crystal, case, functional, remark, A_iso(²⁵Mg) [MHz], axial component b of the ²⁵Mg hyperfine tensor (A_∥ = A_iso + 2b) [MHz]
rock-salt MgO, "platinum replacing magnesium, charge 0, spin 1, about Oh symmetry, nucleus: Mg with 6 O at 2.02 to 2.11 Å, 4.25 Å from the atom with the most spin, mean of 6 alike", r2SCAN on HSE06 geometries, the isotropic part lacks core polarization, -2.39, -0.27